Computed values

Within r²SCAN, Nb₅Co₃ [No. 123] is found to have a bulk modulus of 187 GPa.
B₂₄C₃O₂ [No. 8] was studied in r²SCAN+rVV10, where its bulk modulus equals 243 GPa.
Within r²SCAN+U, α-Ni2P2O7 [P21/c] is found to have a bulk modulus of 138 GPa.
Ba₂ZrMoO₆ [No. 139] was studied in r²SCAN+U, where its bulk modulus equals 169 GPa.
LaRhS3 [Pnma] was studied in r²SCAN, where its bulk modulus equals 100 GPa.
Within r²SCAN, Sr₂MnO₃ [No. 31] is found to have a bulk modulus of 94 GPa.
Mo₃O₅(OH) [No. 14] was studied in r²SCAN, where its bulk modulus equals 186 GPa.
Within r²SCAN, Co₂GeS₄ [No. 62] is found to have a bulk modulus of 92 GPa.
Mn2W2O9 [C2/c] was studied in r²SCAN, where its bulk modulus equals 88 GPa.
Within r²SCAN, Ta6NbBi [Pm-3] is found to have a bulk modulus of 189 GPa.
Within r²SCAN, La₅GdO₈ [No. 156] is found to have a bulk modulus of 95 GPa.
Within r²SCAN, beryllium silicon nitride (BeSiN₂) [No. 26] is found to have a bulk modulus of 241 GPa.